Calculated properties

According to PBE+D3(BJ), Ga6Se5Te (Cm) has a directionally averaged hole effective mass (harmonic mean) of 0.190 m₀.

According to rev-vdW-DF2, 2H-molybdenum(IV) telluride (P63/mmc) (remark: doubtful) has a directionally averaged hole effective mass (harmonic mean) of 1.492 m₀.

At the rev-vdW-DF2 level, a sheet of S2SnZn (R3m) (4-layer) (remark: doubtful: the gap is so narrow that the bands may be inverted) shows a directionally averaged hole effective mass (harmonic mean) of 1.919 m₀.

At the PBE+D3(BJ) level, skippenite (Bi2Se2Te) (R-3m) shows a directionally averaged hole effective mass (harmonic mean) of 0.143 m₀.

According to r2SCAN+rVV10, O5S3W4 (Cm) has a directionally averaged hole effective mass (harmonic mean) of 0.621 m₀.

According to PBE, F6KTiTl (P3m1) has a directionally averaged hole effective mass (harmonic mean) of 2.043 m₀, a max. Γ phonon freq. (computed cell) of 566.2 cm^-1, an energy of mixing ΔE_mix (reference states: K2TiF6 and Tl2TiF6, both in space group P-3m1) of 3.828 meV atom⁻¹, a polycrystalline shear modulus in the Voigt-Reuss-Hill approximation of 7.50 GPa, a Young's modulus E in the Hill approximation of 20.47 GPa and an isotropic Poisson ratio (VRH) of 0.365.

At the PBEsol level, Ge2N8Si3Sn (C2) (remark: doubtful) shows a directionally averaged hole effective mass (harmonic mean) of 1.276 m₀.

At the PW91 level, InN3ScY (Imm2) shows a directionally averaged hole effective mass (harmonic mean) of 0.626 m₀.